DFT results

* a single Zr adatom at a B step (with a triangular microfacet) of Au(111): transition-state theory on r2SCAN+rVV10 (remark: this method missed its lab check on barriers; the prefactor is assumed, and may be tenfold off) single-path rate of terrace migration by hopping at 25 °C 2.2e+11 s⁻¹
* a single Fe adatom at a close-packed step of fcc Co(100): transition-state theory on r2SCAN+rVV10 with RPBE's prefactor (remark: this method missed its lab check on barriers) single-path rate of terrace migration by hopping at 25 °C 700 s⁻¹, single-path rate of terrace migration by hopping at 100 °C 61000 s⁻¹, single-path rate of terrace migration by hopping at 250 °C 9.9e+06 s⁻¹, single-path rate of terrace migration by hopping at 400 °C 1.7e+08 s⁻¹
* single Fe adatom at a type-A step edge (square microfacet) of Ru(0001): transition-state theory on r2SCAN+rVV10 with PBEsol's prefactor (remark: this method missed its lab check on barriers; the slab's magnetism may be an artefact) single-path rate of terrace migration by hopping at 25 °C 4e+08 s⁻¹, single-path rate of terrace migration by hopping at 100 °C 2.4e+09 s⁻¹, single-path rate of terrace migration by hopping at 250 °C 1.9e+10 s⁻¹, single-path rate of terrace migration by hopping at 400 °C 5.8e+10 s⁻¹
* a single Rh adatom at a close-packed step of V(110): transition-state theory on RPBE with PBEsol's prefactor (remark: the same calculation in r2SCAN+rVV10 missed its lab check on barriers; the adatom is metastable, as it's lower once it enters or rearranges the surface; the program warned about an electronic state) single-path rate of terrace migration by hopping at 25 °C 2.5e+06 s⁻¹, single-path rate of terrace migration by hopping at 100 °C 3.8e+07 s⁻¹, single-path rate of terrace migration by hopping at 250 °C 8.1e+08 s⁻¹, single-path rate of terrace migration by hopping at 400 °C 4.5e+09 s⁻¹